Calculated properties

BaB6 (space group Pm-3m), Cl substituting for B, 8.33% Cl; DFT-r2SCAN; calculated gap between filled and empty levels 0.000 eV
MoW2Te6 (space group P3m1), Va_Te^{0} defect (site 6 of 6), 36-site supercell; GAM (remark: doubtful: the k-mesh, or the interpolation on it, may be too coarse); calculated gap between filled and empty levels 0.031 eV
C (carbon) (space group R-3m), S_C defect (site 2 of 2), sublattice concentration 1/52; DFT (LDA); calculated gap between filled and empty levels 0.017 eV
Ca2Ta2O7 (space group Fd-3m), Pt substituting for Ta, 1 in 8; PBEsol0 (remark: doubtful: the k-mesh, or the interpolation on it, may be too coarse); calculated gap between filled and empty levels 0.186 eV
GaInAsSb (space group P-4m2), Sn_As defect (next to 4 Ga), sublattice concentration 1/8; DFT-HSE06; calculated gap between filled and empty levels 0.000 eV
InMoO4 (space group P21/c), N_O defect (site 1 of 4), sublattice concentration 1/32; r2SCANh; calculated gap between filled and empty levels 1.322 eV; net spin moment of the cell 7 μB; largest spin moment on one atom 0.591 μB
Y4S3O4 (space group Amm2), As_O defect (site 2 of 3), sublattice concentration 1/12; CAM-B3LYP; calculated gap between filled and empty levels 3.551 eV; net spin moment of the cell 1 μB; largest spin moment on one atom 0.486 μB
Al5NAs3Sb (space group Cm); DFT-HSE06; calculated gap between filled and empty levels 0.000 eV
CaY2O4 (space group Fd-3m), V substituting for Y, 1 in 16; HSE06+SOC; calculated gap between filled and empty levels 3.362 eV; net spin moment of the cell 1.999 μB; largest spin moment on one atom 1.849 μB; largest orbital moment on one atom, in size 0.081 μB
orthorhombic indium(II) sulfide, Rh_In defect, 25% Rh-doped; DFT-HSE06; calculated gap between filled and empty levels 0.000 eV
ε-indium(II) selenide, Zr_In defect (site 1 of 2), sublattice concentration 1/16; DFT (LDA) (remark: doubtful: the moment doesn't fit the electron count, so bands are partly filled on this k-mesh); calculated gap between filled and empty levels 0.000 eV
Ge2Si7C (space group Imm2); r2SCAN+rVV10; calculated gap between filled and empty levels 0.088 eV
AlGa3P2Sb2 (space group Pmm2), Hg_Ga defect (site 2 of 3), 8.33% Hg-doped; GAM; calculated gap between filled and empty levels 0.000 eV
Zn3HgSe2Te2 (space group R3m), As_Se defect (next to 1 Hg and 3 Zn), 12.5% As-doped; DFT-PBEsol (remark: doubtful: the moment doesn't fit the electron count, so bands are partly filled on this k-mesh); calculated gap between filled and empty levels 0.000 eV
Sn2Ge2Si3 (space group Cm); OFR2; calculated gap between filled and empty levels 0.000 eV
ZrHfS3Te (space group P2/m); HSE06+D3(BJ); calculated gap between filled and empty levels 0.000 eV
GaIn5P2As4 (space group P3m1), Si_Ga defect, sublattice concentration 1/4; DFT-HSE06; calculated gap between filled and empty levels 0.000 eV
AlIn5As5Sb (space group P3m1), Va_As^{0} defect (site 1 of 5), 36-site supercell; DFT-r2SCAN; calculated gap between filled and empty levels 0.000 eV
Al2Ga6As7Sb (space group Pmm2), Va_Al^{0} defect, 32-site supercell; DFT-HSE06; calculated gap between filled and empty levels 0.000 eV
TiO2 (titanium(IV) oxide) (space group I4/m), N_O defect (2-fold site), sublattice concentration 1/24; DFT-PBEsol; calculated gap between filled and empty levels 0.384 eV
ordered Ge0.875Si0.125 (space group P21/m); revTPSS; calculated gap between filled and empty levels 0.000 eV
Ga5InAs4Sb2 (space group P3m1), As_Ga^{0} defect (site 2 of 5), 36-site supercell; r2SCAN0; calculated gap between filled and empty levels 0.000 eV
CdPb5S3Se3 (space group Pmm2), Cl_S defect (site 1 of 3), sublattice concentration 1/6; DFT (LDA); calculated gap between filled and empty levels 0.000 eV
chalcopyrite CuBS2, Ge_Cu defect, sublattice concentration 1/8; DD-RSH-CAM; calculated gap between filled and empty levels 0.000 eV